GaBNAs (P-6m2), +1% biaxial strain in the (0001) plane by GW (G₀W₀@r2SCAN) => theoretical energy gap 0.41 eV
LiNi9Pd2 (P-3m1), at the lattice parameters of LiPd2Cu9 by PBEsol+DMFT => theoretical energy gap 0.00 eV
L12 Ir3Ti, -2% biaxial strain parallel to (111) by HSE06 => theoretical energy gap 0.00 eV
AgAl2CuSe4 (I-42m) by DD-RSH-CAM => theoretical energy gap 2.07 eV
Ge2Sn4Se5Te (P3m1) by SCAN0 => theoretical energy gap 1.08 eV
Ag2BaGaMg (Imm2) by PBEsol => theoretical energy gap 0.00 eV
AlCsInO4Rb (P2/m) by DD-RSH-CAM => theoretical energy gap 5.33 eV
ordered SrSb0.5As2.5 (Cm) by HSE06 => theoretical energy gap 0.74 eV
Zr4CdGa (I422), +2% uniaxial strain along [110] by PBEsol => theoretical energy gap 0.00 eV
As2BaO11Ta2 (R-3m), +2.4% biaxial strain parallel to (11-20) by LDA => theoretical energy gap 2.52 eV
C3Sn2Zr (Imm2) by HSE06 => theoretical energy gap 1.84 eV
GeSi3 (Pmma), +1% uniaxial strain along [100] by HSE06 => theoretical energy gap 0.98 eV